Relaxed structures from a DFT study of SiH3SiHSiH3 adsorbed on Co/Si-terminated CoSi(100) precovered with 3.4 CH2CHCH2 per nm²

They can include metastable forms and reference structures, such as a clean host or a free molecule. Learned potentials proposed many of the starting structures, and made any amorphous part.

A slab (C12Co48H27Si51), relaxed in rev-vdW-DF2 with the first 48 atoms held:
138
Lattice="12.4992 0 0 -3.1248 9.3744 0 0 0 25" pbc="T T F"
Co 0 2.219 6
Co 6.25 2.219 6
Co 3.125 5.344 6
Co 9.374 5.344 6
Co 0 8.469 6
Co 6.25 8.469 6
Si 0.983 0 6.055
Si 7.232 0 6.055
Si 4.107 3.125 6.055
Si 10.357 3.125 6.055
Si 0.983 6.25 6.055
Si 7.232 6.25 6.055
Si 4.687 0.58 6.874
Si 10.937 0.58 6.874
Co 2.468 1.562 6.929
Co 8.718 1.562 6.929
Si 1.562 3.704 6.874
Si 7.812 3.704 6.874
Co -0.657 4.687 6.929
Co 5.593 4.687 6.929
Si -1.562 6.829 6.874
Si 4.687 6.829 6.874
Co 2.468 7.812 6.929
Co 8.718 7.812 6.929
Co 4.687 2.468 8.21
Co 10.937 2.468 8.21
Co 1.562 5.593 8.21
Co 7.812 5.593 8.21
Co -1.562 8.718 8.21
Co 4.687 8.718 8.21
Si 0.58 1.562 8.264
Si 6.829 1.562 8.264
Si 3.704 4.687 8.264
Si 9.954 4.687 8.264
Si 0.58 7.812 8.264
Si 6.829 7.812 8.264
Co 5.344 0 9.139
Co 11.594 0 9.139
Si 3.125 0.983 9.084
Si 9.374 0.983 9.084
Co 2.219 3.125 9.139
Co 8.469 3.125 9.139
Si 0 4.107 9.084
Si 6.25 4.107 9.084
Co -0.906 6.25 9.139
Co 5.344 6.25 9.139
Si 3.125 7.232 9.084
Si 9.374 7.232 9.084
Co 0.016 2.217 10.426
Co 6.256 2.222 10.4
Co 3.151 5.367 10.413
Co 9.393 5.366 10.402
Co 0.018 8.49 10.42
Co 6.265 8.475 10.416
Si 4.102 3.119 10.496
Si 10.356 3.106 10.495
Si 0.99 6.27 10.473
Si 7.232 6.266 10.482
Si -2.144 9.368 10.509
Si 4.111 9.354 10.494
Si 4.698 0.567 11.317
Co 8.728 1.52 11.308
Si 1.59 3.681 11.298
Si 7.82 3.692 11.258
Co -0.661 4.671 11.308
Co 5.593 4.673 11.315
Si -1.548 6.779 11.348
Si 10.941 0.535 11.361
Co 2.471 1.533 11.405
Si 4.707 6.796 11.36
Co 2.47 7.813 11.367
Co 8.72 7.784 11.362
Co 1.618 5.595 12.531
Co 7.873 5.578 12.539
Co 10.949 2.441 12.605
Co 4.71 2.458 12.59
Co -1.527 8.638 12.58
Co 4.728 8.684 12.601
Si 0.588 1.497 12.838
Si 6.862 1.53 12.778
Si 3.719 4.664 12.823
Si 9.994 4.652 12.845
Si 0.611 7.774 12.863
Si 6.847 7.776 12.882
Co 8.463 3.051 13.376
Si 0.101 3.991 13.384
Si 6.363 4.016 13.449
Co 2.191 3.081 13.533
Co -0.783 6.056 13.537
Co 5.434 6.062 13.532
Co 8.547 9.222 13.519
Co 2.287 9.337 13.52
Si 3.23 0.844 13.611
Si 9.404 0.964 13.649
Si 9.446 7.123 13.645
Si 3.179 7.197 13.629
H 1.906 8.848 14.902
H 6.139 3.623 15.292
C 2.701 1.001 15.443
Si 7.479 2.757 15.359
C 4.471 5.749 15.414
C 9.495 6.399 15.448
C 3.217 6.568 15.437
C 7.651 9.04 15.445
C 12.038 0.25 15.512
C 9.55 0.505 15.514
C 2.758 2.49 15.47
H 8.721 5.619 15.496
C -1.624 5.803 15.453
C -0.487 6.625 15.494
H 1.684 0.649 15.563
Si 6.108 0.815 15.566
C 1.631 3.321 15.55
H 4.394 4.678 15.615
C 5.716 6.371 15.552
H -0.605 7.704 15.626
H -0.393 1.318 15.724
H 3.745 2.919 15.664
H 2.321 5.981 15.652
H 7.562 7.981 15.677
H 0.666 2.884 15.821
H -1.528 4.756 15.76
H 5.712 7.43 15.803
H 1.757 4.352 15.876
H 6.58 5.803 15.903
H 0.455 6.223 15.866
H -2.759 9.013 15.866
H 5.556 9.348 15.915
H 9.733 1.406 16.122
H 3.361 0.509 16.168
H 3.28 7.392 16.161
H 9.341 7.097 16.286
H 3.743 9.228 16.435
H 5.079 1.306 16.542
Si 8.295 3.457 17.477
H 9.791 3.497 17.487
H 7.786 4.811 17.855
H 7.855 2.476 18.52

A slab (C12Co48H27Si51), relaxed in rev-vdW-DF2 with the first 48 atoms held:
138
Lattice="12.4992 0 0 -3.1248 9.3744 0 0 0 25" pbc="T T F"
Co 0 2.219 6
Co 6.25 2.219 6
Co 3.125 5.344 6
Co 9.374 5.344 6
Co 0 8.469 6
Co 6.25 8.469 6
Si 0.983 0 6.055
Si 7.232 0 6.055
Si 4.107 3.125 6.055
Si 10.357 3.125 6.055
Si 0.983 6.25 6.055
Si 7.232 6.25 6.055
Si 4.687 0.58 6.874
Si 10.937 0.58 6.874
Co 2.468 1.562 6.929
Co 8.718 1.562 6.929
Si 1.562 3.704 6.874
Si 7.812 3.704 6.874
Co -0.657 4.687 6.929
Co 5.593 4.687 6.929
Si -1.562 6.829 6.874
Si 4.687 6.829 6.874
Co 2.468 7.812 6.929
Co 8.718 7.812 6.929
Co 4.687 2.468 8.21
Co 10.937 2.468 8.21
Co 1.562 5.593 8.21
Co 7.812 5.593 8.21
Co -1.562 8.718 8.21
Co 4.687 8.718 8.21
Si 0.58 1.562 8.264
Si 6.829 1.562 8.264
Si 3.704 4.687 8.264
Si 9.954 4.687 8.264
Si 0.58 7.812 8.264
Si 6.829 7.812 8.264
Co 5.344 0 9.139
Co 11.594 0 9.139
Si 3.125 0.983 9.084
Si 9.374 0.983 9.084
Co 2.219 3.125 9.139
Co 8.469 3.125 9.139
Si 0 4.107 9.084
Si 6.25 4.107 9.084
Co -0.906 6.25 9.139
Co 5.344 6.25 9.139
Si 3.125 7.232 9.084
Si 9.374 7.232 9.084
Co 0.003 2.229 10.423
Co 6.272 2.226 10.396
Co 3.143 5.37 10.414
Co 9.399 5.368 10.407
Co 0.017 8.47 10.418
Co 6.261 8.472 10.419
Si 4.106 3.138 10.469
Si 10.356 3.121 10.509
Si 0.983 6.243 10.51
Si 7.234 6.266 10.482
Si -2.15 9.36 10.488
Si 4.112 9.35 10.502
Si 4.712 0.564 11.285
Co 2.473 1.536 11.302
Co 8.725 1.524 11.313
Si 1.569 3.66 11.333
Si 7.829 3.689 11.27
Co 5.591 4.679 11.312
Si 10.931 0.548 11.355
Co -0.652 4.657 11.365
Si -1.544 6.786 11.35
Si 4.698 6.8 11.362
Co 2.465 7.802 11.391
Co 8.721 7.791 11.358
Co 4.757 2.47 12.535
Co 7.872 5.578 12.538
Co 10.944 2.451 12.611
Co 1.605 5.521 12.581
Co -1.528 8.693 12.577
Co 4.711 8.685 12.624
Si 6.867 1.51 12.792
Si 0.564 1.559 12.798
Si 3.727 4.652 12.835
Si 10.001 4.645 12.871
Si 0.613 7.75 12.857
Si 6.842 7.792 12.882
Si 3.216 0.885 13.391
Co 8.447 3.046 13.406
Si 6.362 4.03 13.441
Co 2.314 2.944 13.504
Co -0.818 6.128 13.508
Co 5.428 6.075 13.529
Co 8.553 9.244 13.493
Si 9.421 7.139 13.616
Si 3.161 7.184 13.645
Co 2.211 9.349 13.551
Si 9.419 0.958 13.666
Si 0.112 4.006 13.721
H 1.819 8.838 14.926
H 6.08 3.613 15.299
C 2.463 1.981 15.379
Si 7.408 2.745 15.375
C 4.485 5.768 15.419
C 9.447 6.46 15.428
C -0.556 6.844 15.43
C 12.131 0.257 15.468
C 9.639 0.585 15.546
C 1.951 3.307 15.457
H 8.726 5.632 15.473
C -1.643 5.953 15.45
C 5.71 6.435 15.538
C 3.198 6.54 15.452
H -0.743 7.92 15.498
C 7.721 9.089 15.453
Si 6.053 0.784 15.598
H 1.799 1.143 15.59
C 0.508 3.7 15.604
H 4.46 4.695 15.636
H 2.321 5.911 15.639
H -0.272 1.32 15.659
H 7.59 8.033 15.674
H 3.474 1.846 15.772
H 2.664 4.053 15.807
H -1.499 4.936 15.818
H 0.419 6.541 15.814
H 5.678 7.5 15.766
H -2.645 9.021 15.778
H 6.592 5.898 15.892
H 8.787 0.1 16.037
H 9.873 1.526 16.068
H -0.127 2.954 16.098
H 0.431 4.624 16.191
H 3.224 7.345 16.199
H 9.242 7.154 16.256
H 3.742 9.201 16.419
H 5.006 1.205 16.6
H 9.773 3.607 17.402
Si 8.281 3.489 17.456
H 7.72 4.817 17.852
H 7.94 2.493 18.52

A slab (C12Co48H27Si51), relaxed in rev-vdW-DF2 with the first 48 atoms held:
138
Lattice="12.4992 0 0 -3.1248 9.3744 0 0 0 25" pbc="T T F"
Co 0 2.219 6
Co 6.25 2.219 6
Co 3.125 5.344 6
Co 9.374 5.344 6
Co 0 8.469 6
Co 6.25 8.469 6
Si 0.983 0 6.055
Si 7.232 0 6.055
Si 4.107 3.125 6.055
Si 10.357 3.125 6.055
Si 0.983 6.25 6.055
Si 7.232 6.25 6.055
Si 4.687 0.58 6.874
Si 10.937 0.58 6.874
Co 2.468 1.562 6.929
Co 8.718 1.562 6.929
Si 1.562 3.704 6.874
Si 7.812 3.704 6.874
Co -0.657 4.687 6.929
Co 5.593 4.687 6.929
Si -1.562 6.829 6.874
Si 4.687 6.829 6.874
Co 2.468 7.812 6.929
Co 8.718 7.812 6.929
Co 4.687 2.468 8.21
Co 10.937 2.468 8.21
Co 1.562 5.593 8.21
Co 7.812 5.593 8.21
Co -1.562 8.718 8.21
Co 4.687 8.718 8.21
Si 0.58 1.562 8.264
Si 6.829 1.562 8.264
Si 3.704 4.687 8.264
Si 9.954 4.687 8.264
Si 0.58 7.812 8.264
Si 6.829 7.812 8.264
Co 5.344 0 9.139
Co 11.594 0 9.139
Si 3.125 0.983 9.084
Si 9.374 0.983 9.084
Co 2.219 3.125 9.139
Co 8.469 3.125 9.139
Si 0 4.107 9.084
Si 6.25 4.107 9.084
Co -0.906 6.25 9.139
Co 5.344 6.25 9.139
Si 3.125 7.232 9.084
Si 9.374 7.232 9.084
Co 0.019 2.215 10.429
Co 6.256 2.224 10.4
Co 3.15 5.366 10.411
Co 9.389 5.364 10.406
Co 0.019 8.488 10.418
Co 6.266 8.479 10.417
Si 4.1 3.119 10.496
Si 10.359 3.104 10.492
Si 0.99 6.266 10.473
Si 7.23 6.27 10.479
Si -2.144 9.366 10.513
Si 4.111 9.356 10.493
Si 4.7 0.566 11.314
Co 8.728 1.525 11.309
Si 1.592 3.677 11.305
Si 7.817 3.696 11.259
Co -0.657 4.666 11.306
Co 5.587 4.676 11.314
Si -1.547 6.777 11.335
Si 10.944 0.541 11.362
Co 2.472 1.527 11.414
Si 4.706 6.798 11.358
Co 2.471 7.81 11.366
Co 8.717 7.787 11.361
Co 1.619 5.598 12.532
Co 7.857 5.587 12.54
Co 4.71 2.46 12.585
Co 10.949 2.453 12.606
Co -1.525 8.617 12.582
Co 4.727 8.688 12.6
Si 6.862 1.537 12.773
Si 3.715 4.667 12.824
Si 9.974 4.662 12.812
Si 0.591 1.501 12.852
Si 0.612 7.756 12.856
Si 6.841 7.783 12.88
Co 8.455 3.061 13.381
Si 0.103 4.009 13.398
Si 6.355 4.023 13.448
Co 2.195 3.082 13.547
Co 5.422 6.067 13.537
Co 8.55 9.227 13.517
Co 2.297 9.34 13.51
Si 3.231 0.818 13.588
Si 9.402 0.972 13.643
Co -0.822 6.065 13.555
Si 9.425 7.111 13.647
Si 3.177 7.195 13.626
H 1.925 8.85 14.895
H 6.118 3.62 15.299
C 2.738 0.927 15.425
Si 7.461 2.765 15.363
C 4.442 5.754 15.422
C 3.192 6.583 15.44
C 7.649 9.076 15.445
C 12.045 0.266 15.508
C 9.558 0.549 15.514
C 2.875 2.407 15.46
C -0.651 5.348 15.526
H 9.191 5.485 15.523
C -1.421 6.525 15.478
C 9.58 6.514 15.48
H 1.704 0.633 15.56
Si 6.124 0.798 15.567
H 3.892 2.789 15.582
C 1.805 3.29 15.604
H 4.362 4.683 15.618
C 5.69 6.375 15.559
H -0.368 1.335 15.712
H 2.277 6.022 15.653
H -0.935 7.47 15.744
H 7.539 8.017 15.665
H -1.162 4.407 15.765
H 5.689 7.435 15.806
H 8.695 0.03 15.941
H 0.834 2.903 15.922
H 2.017 4.307 15.922
H 0.372 5.426 15.888
H 6.557 5.807 15.904
H -2.761 9.021 15.868
H 3.386 0.385 16.124
H 9.756 1.466 16.093
H 3.269 7.411 16.157
H 9.136 7.107 16.292
H 3.789 9.211 16.405
H 5.102 1.242 16.574
Si 8.276 3.495 17.471
H 9.773 3.471 17.503
H 7.828 4.884 17.792
H 7.776 2.575 18.541

A slab (C12Co48H27Si51), relaxed in rev-vdW-DF2 with the first 48 atoms held:
138
Lattice="12.4992 0 0 -3.1248 9.3744 0 0 0 25" pbc="T T F"
Co 0 2.219 6
Co 6.25 2.219 6
Co 3.125 5.344 6
Co 9.374 5.344 6
Co 0 8.469 6
Co 6.25 8.469 6
Si 0.983 0 6.055
Si 7.232 0 6.055
Si 4.107 3.125 6.055
Si 10.357 3.125 6.055
Si 0.983 6.25 6.055
Si 7.232 6.25 6.055
Si 4.687 0.58 6.874
Si 10.937 0.58 6.874
Co 2.468 1.562 6.929
Co 8.718 1.562 6.929
Si 1.562 3.704 6.874
Si 7.812 3.704 6.874
Co -0.657 4.687 6.929
Co 5.593 4.687 6.929
Si -1.562 6.829 6.874
Si 4.687 6.829 6.874
Co 2.468 7.812 6.929
Co 8.718 7.812 6.929
Co 4.687 2.468 8.21
Co 10.937 2.468 8.21
Co 1.562 5.593 8.21
Co 7.812 5.593 8.21
Co -1.562 8.718 8.21
Co 4.687 8.718 8.21
Si 0.58 1.562 8.264
Si 6.829 1.562 8.264
Si 3.704 4.687 8.264
Si 9.954 4.687 8.264
Si 0.58 7.812 8.264
Si 6.829 7.812 8.264
Co 5.344 0 9.139
Co 11.594 0 9.139
Si 3.125 0.983 9.084
Si 9.374 0.983 9.084
Co 2.219 3.125 9.139
Co 8.469 3.125 9.139
Si 0 4.107 9.084
Si 6.25 4.107 9.084
Co -0.906 6.25 9.139
Co 5.344 6.25 9.139
Si 3.125 7.232 9.084
Si 9.374 7.232 9.084
Co 0.01 2.234 10.419
Co 6.271 2.228 10.398
Co 3.14 5.366 10.417
Co 9.4 5.365 10.407
Co 0.013 8.472 10.417
Co 6.263 8.474 10.415
Si 4.107 3.14 10.472
Si 10.359 3.119 10.509
Si 0.983 6.24 10.507
Si 7.235 6.265 10.481
Si -2.153 9.366 10.492
Si 4.115 9.352 10.496
Si 4.713 0.561 11.283
Co 2.468 1.544 11.309
Co 8.729 1.526 11.311
Si 7.829 3.689 11.271
Co 5.591 4.679 11.313
Si -1.548 6.786 11.347
Si 10.936 0.55 11.352
Si 1.574 3.657 11.355
Co -0.652 4.657 11.368
Si 4.697 6.798 11.355
Co 2.465 7.797 11.379
Co 8.72 7.791 11.357
Co 4.755 2.462 12.538
Co 7.877 5.578 12.537
Co 10.953 2.447 12.606
Co 1.604 5.53 12.585
Co -1.532 8.685 12.578
Co 4.712 8.684 12.607
Si 0.585 1.545 12.849
Si 6.872 1.505 12.788
Si 0.616 7.746 12.847
Si 3.724 4.649 12.863
Si 9.999 4.644 12.878
Si 6.845 7.797 12.873
Si 3.224 0.848 13.372
Co 8.441 3.045 13.41
Si 6.358 4.042 13.441
Co 2.353 2.899 13.534
Co -0.822 6.138 13.503
Co 5.437 6.09 13.509
Co 2.226 9.332 13.531
Co 8.538 9.25 13.497
Si 9.421 7.146 13.621
Si 3.174 7.174 13.641
Si 9.414 0.956 13.659
Si 0.083 4.011 13.674
H 1.839 8.795 14.894
H 6.063 3.648 15.266
Si 7.371 2.745 15.367
C 4.564 5.852 15.433
C 9.466 6.487 15.438
C -0.526 6.834 15.429
C 12.071 0.281 15.482
C 9.591 0.554 15.537
C 1.529 2.683 15.469
C 2.804 3.237 15.527
C 0.32 3.565 15.543
H 8.741 5.664 15.508
C -1.629 5.964 15.451
C 5.774 6.541 15.495
C 3.265 6.602 15.469
H -0.687 7.913 15.507
C 7.685 9.069 15.453
Si 5.958 0.82 15.587
H -0.411 1.342 15.69
H 1.429 1.62 15.672
H 4.58 4.795 15.691
H 2.396 5.977 15.711
H 5.723 7.608 15.685
H 7.583 8.012 15.674
H 3.661 2.631 15.814
H 2.858 4.289 15.769
H -1.497 4.949 15.82
H 6.671 6.026 15.843
H 0.443 6.497 15.801
H -2.672 9.092 15.79
H 8.723 0.066 15.997
H -0.566 3.088 15.986
H 9.809 1.483 16.088
H 0.542 4.469 16.132
H 3.298 7.438 16.18
H 9.28 7.197 16.256
H 4.835 1.25 16.493
H 3.613 9.279 16.491
H 9.711 3.615 17.418
Si 8.219 3.502 17.453
H 7.656 4.837 17.827
H 7.858 2.518 18.521

A slab (C12Co48H20Si48), relaxed in rev-vdW-DF2 with the first 48 atoms held:
128
Lattice="12.4992 0 0 -3.1248 9.3744 0 0 0 25" pbc="T T F"
Co 0 2.219 6
Co 6.25 2.219 6
Co 3.125 5.344 6
Co 9.374 5.344 6
Co 0 8.469 6
Co 6.25 8.469 6
Si 0.983 0 6.055
Si 7.232 0 6.055
Si 4.107 3.125 6.055
Si 10.357 3.125 6.055
Si 0.983 6.25 6.055
Si 7.232 6.25 6.055
Si 4.687 0.58 6.874
Si 10.937 0.58 6.874
Co 2.468 1.562 6.929
Co 8.718 1.562 6.929
Si 1.562 3.704 6.874
Si 7.812 3.704 6.874
Co -0.657 4.687 6.929
Co 5.593 4.687 6.929
Si -1.562 6.829 6.874
Si 4.687 6.829 6.874
Co 2.468 7.812 6.929
Co 8.718 7.812 6.929
Co 4.687 2.468 8.21
Co 10.937 2.468 8.21
Co 1.562 5.593 8.21
Co 7.812 5.593 8.21
Co -1.562 8.718 8.21
Co 4.687 8.718 8.21
Si 0.58 1.562 8.264
Si 6.829 1.562 8.264
Si 3.704 4.687 8.264
Si 9.954 4.687 8.264
Si 0.58 7.812 8.264
Si 6.829 7.812 8.264
Co 5.344 0 9.139
Co 11.594 0 9.139
Si 3.125 0.983 9.084
Si 9.374 0.983 9.084
Co 2.219 3.125 9.139
Co 8.469 3.125 9.139
Si 0 4.107 9.084
Si 6.25 4.107 9.084
Co -0.906 6.25 9.139
Co 5.344 6.25 9.139
Si 3.125 7.232 9.084
Si 9.374 7.232 9.084
Co 0.022 2.226 10.421
Co 6.26 2.228 10.414
Co 3.152 5.348 10.412
Co 9.394 5.37 10.419
Co 0.01 8.479 10.423
Co 6.275 8.474 10.414
Si 4.106 3.122 10.498
Si 10.36 3.119 10.485
Si 0.987 6.255 10.468
Si 7.238 6.271 10.493
Si -2.144 9.371 10.508
Si 4.109 9.362 10.486
Si 4.688 0.572 11.279
Si 10.947 0.558 11.336
Co 8.723 1.52 11.314
Si 1.602 3.676 11.308
Si 7.828 3.705 11.271
Co -0.651 4.679 11.316
Co 5.605 4.681 11.335
Si 4.713 6.791 11.344
Co 2.483 7.77 11.309
Co 2.472 1.53 11.391
Si -1.547 6.791 11.361
Co 8.711 7.809 11.378
Co 1.62 5.597 12.54
Co 4.705 2.468 12.595
Co 10.961 2.463 12.573
Co 7.875 5.617 12.582
Co -1.553 8.657 12.599
Co 4.724 8.675 12.561
Si 6.859 1.55 12.845
Si 3.717 4.677 12.821
Si 9.998 4.693 12.848
Si 0.589 7.771 12.841
Si 0.609 1.511 12.853
Si 6.832 7.785 12.889
Co 8.475 3.102 13.319
Co 2.25 9.325 13.295
Si 0.119 3.985 13.394
Si 6.381 4.004 13.426
Co 2.234 3.061 13.539
Co 8.493 9.315 13.52
Si 3.245 0.816 13.597
Si 9.394 0.942 13.555
Co -0.78 6.048 13.556
Co 5.412 6.06 13.579
Si 3.162 7.208 13.568
Si 9.417 7.199 13.659
C 3.06 2.537 15.441
C 11.983 0.62 15.453
C 9.446 0.758 15.473
C 3.082 1.042 15.511
H -0.481 1.708 15.521
H 4.046 3.009 15.47
C -1.669 5.857 15.473
C 4.412 6.002 15.489
C -0.44 6.534 15.526
C 9.519 6.591 15.495
C 3.27 6.975 15.478
C 7.612 9.365 15.499
C 1.926 3.344 15.596
C 5.747 6.4 15.599
H 10.81 4.794 15.732
H 4.16 4.958 15.678
H 8.675 5.922 15.71
H -0.424 7.615 15.687
H 0.36 0.092 15.827
H 2.053 4.403 15.824
H 5.944 7.449 15.811
H 7.579 8.325 15.82
H 8.585 0.194 15.857
H 2.159 0.619 15.924
H 6.503 5.695 15.947
H 0.445 6 15.872
H 2.357 6.587 15.944
H 9.514 1.725 15.994
H 1.005 2.904 15.984
H 3.537 7.933 15.952
H 3.951 0.645 16.06
H 9.523 7.413 16.229
